Calculated properties

- YCoIrB2 (space group I-4m2): DFT-r2SCAN calculated VBM–CBM gap 0.00 eV
- Ag2Mn2Fe(PO4)3 (space group C2): r2SCAN+U enthalpy of formation -2.08 eV/atom
- Au9InSn2 (space group P-1): DFT-r2SCAN Au 5d partial density of states at the Fermi level per eV per Au atom 0.081, In 5s partial density of states at the Fermi level per eV per In atom 0.13, In 5p partial density of states at the Fermi level per eV per In atom 0.36, Sn 5s partial density of states at the Fermi level per eV per Sn atom 0.098, Sn 5p partial density of states at the Fermi level per eV per Sn atom 0.42
- Au3Ga2Bi (space group Pmmn): DFT-r2SCAN interband contribution to ε2 at 3 eV 14, interband contribution to ε2 at 5 eV 4.8
- Ba2Rh4Si5 (space group Cmcm): DFT-r2SCAN Drude plasma frequency 0.89 eV, Fermi-surface rms average of vF 1.90 ×10⁵ m/s, bulk resistivity × electron mean free path 137 ×10⁻¹⁶ Ω m², smallest principal plasma frequency 0.85 eV, maximum plasma energy ħω_p 0.93 eV, figure of merit ρλ along the optimal transport axis 128 ×10⁻¹⁶ Ω m²
- Pb2O(OH)I (space group C2/m): r2SCAN+rVV10 Pb 6s PDOS per atom integrated over occupied states 1.8, VBM-referenced center of mass of the occupied Pb 6s partial DOS -6.41 eV, Pb 6p PDOS per atom integrated over occupied states 1.1, VBM-referenced center of mass of the occupied Pb 6p partial DOS -3.07 eV, O 2p PDOS per atom integrated over occupied states 4.9, VBM-referenced center of mass of the occupied O 2p partial DOS -3.42 eV
- Ni2PtCu (space group I4/mmm): DFT-r2SCAN magnitude of the Ni spin magnetic moment with spin-orbit coupling 0.75 Bohr magnetons, magnitude of the Pt spin magnetic moment with spin-orbit coupling 0.29 Bohr magnetons, total spin moment (SOC included) 1.67 μB per formula unit
- Zr2BrCl3 (space group P-6m2): r2SCAN+rVV10 Zr 4d PDOS per atom integrated over occupied states 2.9, VBM-referenced center of mass of the occupied Zr 4d partial DOS -2.98 eV, Br 4p PDOS per atom integrated over occupied states 5.2, VBM-referenced center of mass of the occupied Br 4p partial DOS -5.29 eV, Cl 3p PDOS per atom integrated over occupied states 5.3, VBM-referenced center of mass of the occupied Cl 3p partial DOS -6.22 eV